MgRb2SbI (space group P4/nmm) by optB86b-vdW (remark: the crystal is unstable) -> iodine loss energy referenced to the elemental solid 2.96 eV per I atom
NaLiB2F8 (space group P-3m1) by PBE -> density 2.29 g/cm3, formation energy ΔEcp relative to the most competing phases 20 meV atom⁻¹, atomization energy per atom 4.98 eV atom⁻¹